We ran r²SCAN+SOC on a neutral La vacancy (14-fold site) in La3Rh2In3 in P-1 (32-atom cell) and found that its density of electronic states g(E) within roughly 0.4 eV on either side of the Fermi level is 0.549 states/eV per atom.

We ran DFT (r2SCAN) on a Ta-on-Lu substitution (Ta_{Lu}) in LuCo2Ge2 (lutetium cobalt germanide) in I4/mmm (substitution level 1/5) and found that its density of electronic states g(E) within roughly 0.4 eV on either side of the Fermi level is 0.554 states/eV per atom.

When a Sn-on-Nb substitution (Sn_{Nb}) in ScNbAs (scandium niobium arsenide) in P4/nmm (substitution level 1/8) is calculated with hybrid DFT (HSE06), the density of electronic states g(E) within roughly 0.4 eV on either side of the Fermi level is 0.434 states/eV per atom.

We ran hybrid DFT (HSE06) on a Ni-on-Au substitution (Ni_{Au}) (site 5 of 6) in La-Au-Ag compound LaAu10Ag2 in P-1 (substitution level 1/20) and found that its density of electronic states g(E) within roughly 0.4 eV on either side of the Fermi level is 0.261 states/eV per atom.